First-principles data

A W atom (in F5W; bonded to 5 F, and to P of the surface) of the adsorbed product of the step WF6 → WF5* + F* on pristine InP(110) (coverage 0.68 per nm²) was studied in HSE06 ΔSCF on r2SCAN+rVV10 geometries (remark: not checked against measurements; the product may have lower forms; less sure, as electrons probably drifted into a level that the hole pulls down; less sure for a transition metal in a compound), where its shift in W 4f7/2 core ionisation energy relative to tungsten attached to 6 F in WF6 gas equals -5.65 eV. Within PBEsol ΔSCF on r2SCAN+rVV10 geometries, a W atom (bonded to 6 F, and to F of the surface) of intact adsorbed WF6 on AlN(0001), with three F for every four top Al atoms (coverage 1.00 per nm²) (remark: not checked against measurements; the slab has an unscreened polarization field; a bond of the surface opens; less sure, as electrons probably drifted into a level that the hole pulls down; less sure for a transition metal in a compound) is found to have a shift in W 4f7/2 core ionisation energy relative to tungsten attached to 6 F in WF6 gas of -0.96 eV. A W atom (in Cl3W; bonded to 3 Cl, and to 4 Si of the surface) of reacted WCl5 (split into Cl3W (on Si) and 2 × Cl (on Si)) on bare Si(100) slab with p(2×2) dimer buckling (coverage 0.85 per nm²) was studied in PBEsol ΔSCF on r2SCAN+rVV10 geometries (remark: not checked against measurements; other products may be lower; less sure, as electrons probably drifted into a level that the hole pulls down; about the mean of a spin-split line; less sure for a transition metal in a compound), where its shift in W 4f7/2 core ionisation energy relative to tungsten attached to 6 F in WF6 gas equals -7.98 eV.